r2SCAN+rVV10 predicts that Pt(MeCp)Me3 adsorbed on hydroxylated monoclinic ZrO2(-111), with 4.5 bridging OH per nm² (molecularly adsorbed at 0.75 per nm²) has a Bader net charge on the adsorbed molecule or its fragments of 0.02 e and an adsorption-induced vacuum level shift of 0.01 eV. r2SCAN+rVV10 gives Sn(NMe2)4 adsorbed on bare Ge(100), with buckled dimers (p(2×2)) (molecularly adsorbed at 0.78 per nm²) (remark: at best metastable, as a reacted form is lower in r2SCAN+rVV10) a Bader net charge on the adsorbed molecule or its fragments of 0.00 e and an adsorption-induced vacuum level shift of -1.36 eV. rev-vdW-DF2 predicts that CH3C(C)CH(ads) on Ru(0001) has a net adsorbate charge (Bader partitioning of the electron density) of -0.77 e, a change in work function due to adsorption of one adsorbate per 1.02 nm² of -0.53 eV and an upper end of the adsorbate's harmonic vibrational spectrum of 3023 cm-1. r2SCAN+rVV10 predicts that H2S on unpassivated In0.5Ga0.5As(110) (molecularly adsorbed at 0.69 per nm²) (remark: the alloy is an ordered stand-in) has a Bader net charge on the adsorbed molecule or its fragments of 0.04 e and an adsorption-induced vacuum level shift of -0.16 eV. rev-vdW-DF2 gives SiClN(CH3)2 adsorbed on Si-terminated IrSi(011) (axes b < a < c) a net adsorbate charge (Bader partitioning of the electron density) of 0.43 e, a change in work function due to adsorption of one adsorbate per 1.57 nm² of -0.53 eV and an upper end of the adsorbate's harmonic vibrational spectrum of 3031 cm-1. r2SCAN+rVV10 predicts that SiMe4 adsorbed on TiN(111), with a full layer of NH in the places of the next N (coverage 1.08 per nm², intact) (remark: an idealized termination) has a Bader net charge on the adsorbed molecule or its fragments of 0.00 e and a ΔWF on adsorption of 0.08 eV. rev-vdW-DF2 gives PH2 on the Si-terminated (110) surface of Mo5Si3 a net adsorbate charge (Bader partitioning of the electron density) of -0.28 e, a change in work function due to adsorption of one adsorbate per 1.01 nm² of -0.26 eV and an upper end of the adsorbate's harmonic vibrational spectrum of 2314 cm-1. rev-vdW-DF2 gives SiH2I* on the Ni-terminated δ-Ni2Si(100) surface (axes b < a < c) (remark: a pose with a barely broken bond is lower; some starts fell apart, so it may be short-lived) a net adsorbate charge (Bader partitioning of the electron density) of 0.14 e, a change in work function due to adsorption of one adsorbate per 1.05 nm² of -0.03 eV and an upper end of the adsorbate's harmonic vibrational spectrum of 2150 cm-1. r2SCAN+rVV10 predicts that hexafluoroacetylacetone (enol) adsorbed on α-cristobalite SiO2(101) with 2.4 OSiMe3 and 2.4 OH per nm² (molecularly adsorbed at 0.61 per nm²) (remark: distant slab atoms move, so it may depend on the cell's size; one of several forms of this termination; at best metastable, as a reacted form is lower in r2SCAN+rVV10) has a Bader net charge on the adsorbed molecule or its fragments of -0.05 e and an adsorption-induced vacuum level shift of 0.02 eV. rev-vdW-DF2 gives the adsorbed C2H5 species on the N-terminated (10-11) facet of ε-phase TaN a net adsorbate charge (Bader partitioning of the electron density) of -0.46 e, a change in work function due to adsorption of one adsorbate per 1.12 nm² of -0.47 eV and an upper end of the adsorbate's harmonic vibrational spectrum of 3033 cm-1. r2SCAN+rVV10 predicts that atomic F adsorbed on fluorinated rutile SnO2(110), with 4.7 terminal F and 4.7 bridging F per nm² (coverage of 0.78 nm⁻²) has a Bader net charge on the adsorbed molecule or its fragments of -0.47 e, an adsorption-induced vacuum level shift of 0.05 eV and a modulus of the adsorbate's Hirshfeld-projected spin magnetic moment of 0.38 μB. r2SCAN+rVV10 predicts that atomic F adsorbed on hydroxylated bixbyite In2O3(111), with 3.4 bridging OH per nm² (coverage of 0.56 nm⁻²) (remark: the gap nearly closes, so it's sensitive to the cell and method) has a Bader net charge on the adsorbed molecule or its fragments of -0.78 e, an adsorption-induced vacuum level shift of 0.48 eV and a modulus of the adsorbate's Hirshfeld-projected spin magnetic moment of 0.00 μB. r2SCAN+rVV10 gives InMe3 adsorbed on GaN(0001), with OH on three in four of the top Ga atoms and H2O on the rest (coverage 0.95 per nm², intact) (remark: the slab has an unscreened polarization field; the surface is metastable, as it has a lower form; a bond of the surface opens) a Bader net charge on the adsorbed molecule or its fragments of -0.03 e and an adsorption-induced vacuum level shift of 0.54 eV. rev-vdW-DF2 predicts that SiClI on the Si-terminated (10-12) surface of TaSi2 (remark: some starts fell apart, so it may be short-lived) has a net adsorbate charge (Bader partitioning of the electron density) of -0.31 e, a change in work function due to adsorption of one adsorbate per 1.53 nm² of -0.09 eV and an upper end of the adsorbate's harmonic vibrational spectrum of 527 cm-1. rev-vdW-DF2 predicts that adsorbed SiClCH3 on the silicon-terminated (210) surface of HfSi (indexed with b < c < a) (remark: some starts fell apart, so it may be short-lived) has a net adsorbate charge (Bader partitioning of the electron density) of -0.48 e, a change in work function due to adsorption of one adsorbate per 1.07 nm² of -0.15 eV and an upper end of the adsorbate's harmonic vibrational spectrum of 3036 cm-1. rev-vdW-DF2 gives SiHBr adsorbed on Si-terminated NbSi2(10-12) a net adsorbate charge (Bader partitioning of the electron density) of -0.41 e, a change in work function due to adsorption of one adsorbate per 1.53 nm² of 0.05 eV and an upper end of the adsorbate's harmonic vibrational spectrum of 1405 cm-1. rev-vdW-DF2 predicts that Mo(NH3)F3 on Mo/N-terminated β-Mo2N(001) has a net adsorbate charge (Bader partitioning of the electron density) of -0.88 e, a change in work function due to adsorption of one adsorbate per 1.08 nm² of -0.86 eV and an upper end of the adsorbate's harmonic vibrational spectrum of 3455 cm-1. r2SCAN+rVV10 gives N2H4 adsorbed at the fluorinated (10-10) face of wurtzite ZnO, 11.9 F per square nanometre (molecularly adsorbed at 0.75 per nm²) (remark: the surface is metastable, as it has a lower form; a bond of the surface opens) a Bader net charge on the adsorbed molecule or its fragments of 0.25 e and an adsorption-induced vacuum level shift of -1.03 eV. rev-vdW-DF2 predicts that W(CH3C(CH2)(CH3)N)((CH3)3CN) adsorbed on W(110) (remark: a ligand is bound by another atom than usual) has a net adsorbate charge (Bader partitioning of the electron density) of -2.06 e, a change in work function due to adsorption of one adsorbate per 1.78 nm² of -1.12 eV and an upper end of the adsorbate's harmonic vibrational spectrum of 3009 cm-1. rev-vdW-DF2 gives SiH2OCH(CH2N(CH3)2)(CH3) on Cu(111) a net adsorbate charge (Bader partitioning of the electron density) of 0.00 e, a change in work function due to adsorption of one adsorbate per 0.9 nm² of -1.07 eV and an upper end of the adsorbate's harmonic vibrational spectrum of 3065 cm-1. rev-vdW-DF2 predicts that Al(C2H5)Cp adsorbed on Al-terminated RuAl(100) has a net adsorbate charge (Bader partitioning of the electron density) of -1.10 e, a change in work function due to adsorption of one adsorbate per 1.07 nm² of 0.01 eV and an upper end of the adsorbate's harmonic vibrational spectrum of 3072 cm-1. rev-vdW-DF2 predicts that SiN(CH3)2(ads) on Mo(111) has a net adsorbate charge (Bader partitioning of the electron density) of -0.51 e, a change in work function due to adsorption of one adsorbate per 1.2 nm² of -0.42 eV and an upper end of the adsorbate's harmonic vibrational spectrum of 2981 cm-1. r2SCAN+rVV10 predicts that InMe3 adsorbed on amorphous Si3N4 with 4.3 NH2 and 4.3 NH per nm² (molecularly adsorbed at 0.86 per nm²) (remark: one small patch, and a learned potential made the glass; the surface is metastable, as it has a lower form; at best metastable, as a reacted form is lower in r2SCAN+rVV10) has a Bader net charge on the adsorbed molecule or its fragments of -0.09 e and an adsorption-induced vacuum level shift of 0.76 eV. r2SCAN+rVV10 predicts that tBuOH adsorbed on amorphous HfO2 with 6.7 OH per nm² (coverage 0.84 per nm², intact) (remark: one small patch, and a learned potential made the glass) has a Bader net charge on the adsorbed molecule or its fragments of 0.03 e and an adsorption-induced vacuum level shift of -0.42 eV.